| Formula | Case | Theory | Remark | Result |
|---|---|---|---|---|
| conversion of HBr + Hf(OH)3(OHf(OH)3) to HfBr(OH)3 + Hf(OH)4 in water | pure water as a continuum only, non-dissociated solutes at 1 mol/L | PBE0-D3(BJ)/SMD//B3LYP-D4 | checked against only a few measurements | free-energy change ΔG from reactants to products at 25 °C -38.7 kJ mol⁻¹ |
| OH⁻ attack on Si(SiH3)3–F (molecular model of silicon after a halogen etch) in water with rupture of the Si–F bond | 3 extra explicit H2O, [etchant] = 1 M, associative pathway | DLPNO-CCSD(T)/CBS//B3LYP-D4 plus ωB97M-V/SMD solvation | this method missed its lab check; in ωB97M-V/SMD it lies below a neighboring minimum, so is no barrier from that side | ΔG_TS1 referenced to the separate reactants (Si–O bond making and H transfer, T = 25 °C) 26.9 kJ mol⁻¹ |